We ran SCAN+rVV10 on InGa6P3As4 [R3m] and found that its calculated minimum vertical band gap is 0.858 eV.
When Ti6CrSb2 [Amm2] (-1% uniaxial strain along [001]) is calculated with WC, the density of states within about 0.2 eV of the Fermi energy is 1.055 states/eV per atom.
We ran MACE-MPA-0 (machine-learned potential) on CuCdGe2As4 [I-4] and found that its formation enthalpy is -0.05 eV atom⁻¹.
We ran PET-MAD-S 1.6 (machine-learned potential) on Rb$_2$K$_2$Zn$_2$SiGe [Cm, #8] (Cm site ordering, fraction of unlike pairs = 67%) and found that its bulk modulus B is 16 GPa.